Simulation summary

## FE Hf₀.₅Zr₀.₅O₂(111) (Pca2_1) between (111)-oriented iridium plates with no voltage across them, 6 cation planes thick, ordered alloy, fcc Ir strained to fit the film, abrupt single-domain model, polarization counted from cubic fluorite, with 1/2 F added for each outermost cation at its top interface, polarized away from the top interface, planes counted from the interface that the polarization points away from
r2SCAN+rVV10 results
remark: not checked against measurements
average atoms-in-molecules (AIM) charge per cation in cation layer 1: 2.66 e
average atoms-in-molecules (AIM) charge per cation in cation layer 2: 2.67 e
average atoms-in-molecules (AIM) charge per cation in cation layer 3: 2.67 e
average atoms-in-molecules (AIM) charge per cation in cation layer 4: 2.67 e
average atoms-in-molecules (AIM) charge per cation in cation layer 5: 2.67 e
average atoms-in-molecules (AIM) charge per cation in cation layer 6: 2.55 e

## short-circuited Mo(110)/Hf₀.₅Zr₀.₅O₂(001)/Mo(110) capacitor with a polar Pca2_1 film, 8 cation planes thick, ordered alloy, bcc Mo strained to fit the film, single domain, polarization counted from cubic fluorite, with Ge in place of all the outermost cations at its top interface, polarized toward the top interface, planes counted from the interface that the polarization points away from
r2SCAN+rVV10 results
remark: not checked against measurements; an interface reacted
average atoms-in-molecules (AIM) charge per cation in cation layer 1: 2.44 e
average atoms-in-molecules (AIM) charge per cation in cation layer 2: 2.67 e
average atoms-in-molecules (AIM) charge per cation in cation layer 3: 2.67 e
average atoms-in-molecules (AIM) charge per cation in cation layer 4: 2.67 e
average atoms-in-molecules (AIM) charge per cation in cation layer 5: 2.67 e
average atoms-in-molecules (AIM) charge per cation in cation layer 6: 2.67 e